DFT results

Crystal, Space group, Case, Theory, Result
Cs2AuH5, I4mm, "Ba substituting for Cs, 1 in 8", HSE06, theoretical largest gap near EF 1.784 eV; theoretical energy separation between the highest filled and lowest empty states 0.000 eV
Ba3In2Bi4, "C2/m, no. 12", -, r²SCAN, lattice parameter a 18.01 Å; unit-cell edge length b 4.911 Å; length of lattice vector c 8.407 Å; density 6.966 g/cm3; average nearest-neighbour interatomic distance 3.203 Å; cell angle beta (conventional cell) 108.7 °
Y8CTe3S3, R-3m, "neutral Y vacancy (3-fold site), 30-atom cell, from the pure elements", r²SCAN, E_form 1.75 eV
Ti5Ta, "P-62m, no. 189", "vanadium on the Ta site, 1 out of 6", SevenNet-l3i5 (machine-learned potential), energy of substitution -0.11 eV